Within DFT-LDA, ZrTiGe (No. 189) is found to have an electronic density of states near the Fermi level (within about 0.2 eV) of 0.713 states/eV per atom.
SrBa3Au4 (P3m1) was studied in HSE06 hybrid DFT, where its electronic density of states near the Fermi level (within about 0.2 eV) equals 0.466 states/eV per atom, its G_Hill equals 6.54 GPa, its VRH-averaged elastic modulus E equals 17.65 GPa, its elastic tensor component C11 equals 47.06 GPa, its elastic tensor component C12 equals 31.47 GPa and its elastic tensor component C13 equals 8.37 GPa.
Within MGGAC, PtBi₂SnO₆ (No. 146) (lattice fixed to that of PtIn₂SnO₆) is found to have an electronic density of states near the Fermi level (within about 0.2 eV) of 0.401 states/eV per atom.
Within HISS, Nb₃Ag₂ (No. 194) is found to have an electronic density of states near the Fermi level (within about 0.2 eV) of 0.504 states/eV per atom.
PtAg (R-3m) (at 5 GPa) was studied in OFR2, where its electronic density of states near the Fermi level (within about 0.2 eV) equals 0.664 states/eV per atom and its mean carrier speed at the Fermi energy equals 5.433 10⁵ m/s.
Within r2SCAN meta-GGA, VNi₂Al (No. 123) (under biaxial strain of +1% in the (001) plane) is found to have an electronic density of states near the Fermi level (within about 0.2 eV) of 0.896 states/eV per atom, a mean carrier speed at the Fermi energy of 3.301 10⁵ m/s, a total energy per atom referenced to zero strain of 0.942 meV per atom and an average in-plane normal stress (+ tensile, − compressive) of 1.422 GPa.
Co₃Sn₂ (No. 123) (lattice fixed to that of Co₃Ga₂) was studied in optPBE-vdW (remark: doubtful), where its electronic density of states near the Fermi level (within about 0.2 eV) equals 0.993 states/eV per atom and its spin polarization around the Fermi energy equals -47.81 %.
Within LAK, Ru₃ZnSi₂ (No. 123) is found to have an electronic density of states near the Fermi level (within about 0.2 eV) of 0.576 states/eV per atom.
tantalum diselenide (No. 160) (pressure: 6 GPa) was studied in BEEF-vdW, where its electronic density of states near the Fermi level (within about 0.2 eV) equals 0.788 states/eV per atom, its mean carrier speed at the Fermi energy equals 2.790 10⁵ m/s, its G_Hill equals 41.20 GPa, its VRH-averaged elastic modulus E equals 105.0 GPa, its elastic tensor component C11 equals 184.8 GPa and its elastic tensor component C12 equals 64.71 GPa.
Within r2SCAN meta-GGA, titanium (No. 225) is found to have an electronic density of states near the Fermi level (within about 0.2 eV) of 1.572 states/eV per atom, a mean carrier speed at the Fermi energy of 3.454 10⁵ m/s, a G_Hill of 39.80 GPa, a VRH-averaged elastic modulus E of 106.8 GPa, an elastic tensor component C11 of 136.1 GPa and an elastic tensor component C12 of 100.0 GPa. When Ti (P63/mmc) is measured, the shear modulus is 45 GPa (298 K, annealed) and the Young's modulus is 120 GPa (polycrystal, 99.4 wt.% purity).
Within r2SCAN meta-GGA, Zr₂Ir₂Cu (No. 15) (lattice fixed to that of Zr₂Co₂Cu) is found to have an electronic density of states near the Fermi level (within about 0.2 eV) of 0.717 states/eV per atom.
SnPt₂S₂Se₄ (No. 164) was studied in TPSS, where its electronic density of states near the Fermi level (within about 0.2 eV) equals 0.115 states/eV per atom.
Within BLYP, Pd4Zn3Al (I4/mmm) is found to have an electronic density of states near the Fermi level (within about 0.2 eV) of 0.367 states/eV per atom.
Within optB86b-vdW, Rh3Pt2Ni (P3m1) (remark: not the ground state) is found to have an electronic density of states near the Fermi level (within about 0.2 eV) of 1.933 states/eV per atom, a spin polarization around the Fermi energy of -4.75 % and a maximum local spin moment of 0.720 μ_B.
Within HSE06 hybrid DFT, tungsten dioxide (No. 141) is found to have an electronic density of states near the Fermi level (within about 0.2 eV) of 0.206 states/eV per atom.
Within MS-PBEl, MgAg₄As₂ (No. 166) is found to have an electronic density of states near the Fermi level (within about 0.2 eV) of 0.139 states/eV per atom.
TiNb4C4 (I4/m) (+2% uniaxial strain along [110], other dimensions held) was studied in DFT (PBEsol), where its electronic density of states near the Fermi level (within about 0.2 eV) equals 0.496 states/eV per atom, its total energy per atom referenced to zero strain equals 6.579 meV per atom and its longitudinal stress in uniaxial tension (+) or compression (−) equals 8.529 GPa.
CsCl-type PdCu was studied in r2SCAN meta-GGA, where its electronic density of states near the Fermi level (within about 0.2 eV) equals 0.817 states/eV per atom and its mean carrier speed at the Fermi energy equals 3.398 10⁵ m/s.
Ti3Ir2PdGaAl2 (Amm2) was studied in DFT (PBEsol), where its electronic density of states near the Fermi level (within about 0.2 eV) equals 0.426 states/eV per atom.
Fe₃Co₄ (No. 139) was studied in r2SCAN meta-GGA, where its electronic density of states near the Fermi level (within about 0.2 eV) equals 0.361 states/eV per atom, its spin polarization around the Fermi energy equals -28.51 % and its maximum local spin moment equals 2.958 μ_B.
Mn₂NiIn₃ (No. 123) was studied in vdW-DF-cx, where its electronic density of states near the Fermi level (within about 0.2 eV) equals 0.656 states/eV per atom, its spin polarization around the Fermi energy equals -15.36 % and its maximum local spin moment equals 3.016 μ_B.
Co₄NiCu₅ (No. 8) ((100)-plane biaxial strain: +2.4%, cell clamped out of plane) was studied in DFT (PBEsol), where its electronic density of states near the Fermi level (within about 0.2 eV) equals 1.056 states/eV per atom, its spin polarization around the Fermi energy equals -63.52 %, its maximum local spin moment equals 1.641 μ_B, its total energy per atom referenced to zero strain equals 15.69 meV per atom and its average in-plane normal stress (+ tensile, − compressive) equals 9.193 GPa.
BaRu₂SiP (No. 107) (uniaxial [001] strain of -3%) was studied in DFT-LDA, where its electronic density of states near the Fermi level (within about 0.2 eV) equals 0.364 states/eV per atom, its total energy per atom referenced to zero strain equals 3.634 meV per atom and its longitudinal stress in uniaxial tension (+) or compression (−) equals -2.075 GPa.
Within DFT (PBEsol), La3RuGa (Fmmm) is found to have an electronic density of states near the Fermi level (within about 0.2 eV) of 0.741 states/eV per atom.